Calculated properties

AgAlGeTe4 [I-4]; r²SCAN+rVV10; isochoric specific heat at 298 K: 0.232 J/(g K)
Tb(SeO3)Cl [Pnma]; DFT (r2SCAN); isochoric specific heat at 298 K: 0.376 J/(g K)
orthorhombic tritantalum pentanitride; DFT (r2SCAN); isochoric specific heat at 298 K: 0.234 J/(g K)
La3CuSiS7 [P63]; DFT (r2SCAN); isochoric specific heat at 298 K: 0.367 J/(g K)